galena (PbS) (space group #225), interstitial gold atom (Au_i), at the chemical-potential limit giving the lowest formation energy, Δμ(Au) = 0 eV (elemental reference)
functional: r²SCAN+rVV10 with HSE06 band edges
remark: a lower state may be missing; not checked against measurements
formation energy E_f of the defect with charge +1 for a Fermi level at the top of the valence band: 1.15 eV
formation energy E_f of the defect with charge -1 for a Fermi level at the top of the valence band: 3.11 eV
formation energy with the Fermi level at midgap: 1.55 eV

monoclinic O3W (space group #14), manganese at the tungsten position (Mn_W), dopant-favourable growth limit, (Δμ_Mn, Δμ_W) = (-4, -5.96) eV with respect to the elements
functional: r²SCAN with HSE06 band edges
remark: not checked against measurements
formation energy E_f of the defect with charge +1 for a Fermi level at the top of the valence band: 2.16 eV
formation energy E_f of the defect with charge 0 for a Fermi level at the top of the valence band: 4.10 eV
formation energy E_f of the defect with charge -1 for a Fermi level at the top of the valence band: 5.08 eV
formation energy E_f of the defect with charge -2 for a Fermi level at the top of the valence band: 6.39 eV
formation energy E_f of the defect with charge -4 for a Fermi level at the top of the valence band: 12.00 eV
formation energy with the Fermi level at midgap: 3.28 eV

alpha-quartz GeO2, interstitial palladium atom (Pd_i), μi = μi(pure element) for every species
functional: HSE06
remark: a lower state may be missing; a hybrid suits this metal reservoir poorly; not checked against measurements
formation energy E_f of the defect with charge -1 for a Fermi level at the top of the valence band: 7.96 eV

cubic CdMg3Te4 (space group #215), niobium at the cadmium position (Nb_Cd), alloy with ordered site occupancies, growth conditions best suited to forming the defect, μ_Nb − μ_Nb(elemental) = -0.17 eV, μ_Cd − μ_Cd(elemental) = -0.18 eV
functional: r²SCAN+rVV10 with HSE06 band edges
remark: not checked against measurements
formation energy E_f of the defect with charge +2 for a Fermi level at the top of the valence band: 0.24 eV
formation energy E_f of the defect with charge +1 for a Fermi level at the top of the valence band: 0.58 eV
formation energy E_f of the defect with charge 0 for a Fermi level at the top of the valence band: 2.54 eV
formation energy E_f of the defect with charge -1 for a Fermi level at the top of the valence band: 5.43 eV
formation energy E_f of the defect with charge -2 for a Fermi level at the top of the valence band: 9.03 eV
formation energy with the Fermi level at midgap: 1.96 eV

baddeleyite (O2Zr), interstitial tantalum atom (Ta_i), at the chemical-potential limit giving the lowest formation energy, Δμ(Ta) = 0 eV (elemental reference)
functional: r²SCAN with HSE06 band edges
remark: a lower state may be missing; not checked against measurements
formation energy E_f of the defect with charge 0 for a Fermi level at the top of the valence band: 5.24 eV
formation energy E_f of the defect with charge -1 for a Fermi level at the top of the valence band: 9.86 eV

monoclinic Al7BN8 (space group #8), interstitial titanium atom (Ti_i), chemically ordered alloy, growth conditions giving the lowest formation energy, Δμ(Ti) = -1.89 eV with respect to elemental Ti
functional: r²SCAN with HSE06 band edges
remark: a lower state may be missing; the host itself is unstable; the chemical potentials are unsure; an unsure finite-size correction; not checked against measurements
formation energy E_f of the defect with charge +4 for a Fermi level at the top of the valence band: -4.74 eV
formation energy E_f of the defect with charge +3 for a Fermi level at the top of the valence band: -3.35 eV

luzonite AlAs4Ga3, interstitial phosphorus atom (P_i), chemically ordered alloy, growth conditions giving the lowest formation energy, Δμ(P) = -0.24 eV with respect to elemental P
functional: r²SCAN with HSE06 band edges
remark: a lower state may be missing; an unsure finite-size correction; not checked against measurements
formation energy E_f of the defect with charge +3 for a Fermi level at the top of the valence band: 3.59 eV

tetragonal AlInP2 (space group #115), tellurium at the phosphorus position (Te_P), dopant-favourable growth limit, (Δμ_Te, Δμ_P) = (-0.38, -0.18) eV with respect to the elements
functional: r²SCAN with HSE06 band edges
remark: not converged with the cell's size; not checked against measurements
formation energy E_f of the defect with charge +1 for a Fermi level at the top of the valence band: -0.39 eV
formation energy with the Fermi level at midgap: 0.74 eV